Compound	Method	Result
single Zn-for-Co substitution 4.3 Å under the mixed Co–Si termination of CoSi(100)	rev-vdW-DF2	vertical position of Zn above the clean surface's outermost atoms -4.33 Å; off-site displacement of Zn 0.04 Å; d_min(Zn–Si) 2.45 Å; d_min(Zn–Co) 2.60 Å; Bader charge on Zn 0.17 e; maximum relaxation distance of any host atom 0.17 Å
substitutional Zn at the Cu site 1.0 Å below the Al-terminated θ-CuAl2(001) surface	rev-vdW-DF2	vertical position of Zn above the clean surface's outermost atoms -0.71 Å; off-site displacement of Zn 0.27 Å; d_min(Zn–Al) 2.56 Å; d_min(Zn–Cu) 2.64 Å; Bader charge on Zn -1.27 e; maximum relaxation distance of any host atom 0.19 Å
Zn_Ir in IrAl(110) (Al/Ir-terminated, site depth 2.3 Å)	rev-vdW-DF2	vertical position of Zn above the clean surface's outermost atoms -2.08 Å; off-site displacement of Zn 0.26 Å; d_min(Zn–Al) 2.65 Å; d_min(Zn–Ir) 2.77 Å; Bader charge on Zn -0.04 e; maximum relaxation distance of any host atom 0.21 Å
Zn-substituted NbSi2(10-12) (Si-terminated, one Si → Zn, site depth 1.9 Å)	rev-vdW-DF2	vertical position of Zn above the clean surface's outermost atoms -2.00 Å; off-site displacement of Zn 0.13 Å; d_min(Zn–Si) 2.52 Å; d_min(Zn–Nb) 2.64 Å; Bader charge on Zn -0.18 e; maximum relaxation distance of any host atom 0.11 Å
Zn in place of one Si atom 2.7 Å below the Si-terminated hexagonal MoSi2(10-11) surface	rev-vdW-DF2	vertical position of Zn above the clean surface's outermost atoms -2.78 Å; off-site displacement of Zn 0.06 Å; d_min(Zn–Si) 2.54 Å; d_min(Zn–Mo) 2.60 Å; Bader charge on Zn 0.01 e; maximum relaxation distance of any host atom 0.08 Å
Zn-doped stepped Ru(10-15) (one dopant atom on the Ru site 0.8 Å below the surface)	rev-vdW-DF2	vertical position of Zn above the clean surface's outermost atoms -0.48 Å; off-site displacement of Zn 0.34 Å; d_min(Zn–Ru) 2.68 Å; Bader charge on Zn 0.24 e; maximum relaxation distance of any host atom 0.05 Å